NiSb2O4 (space group P42/mbc); r2SCAN+U+rVV10; net magnetization 0.00 μB per atom
Eu$_2$SiS$_4$ (space group P2$_1$/m, no. 11); r2SCAN (remark: the magnetic order is undecided); net magnetization 2.00 μB per atom
In3SbSe2 (space group I4/mmm); r2SCAN+rVV10; net magnetization 0.00 μB per atom
Pt$_8$Ti (space group I4/mmm, no. 139); r2SCAN; net magnetization 0.00 μB per atom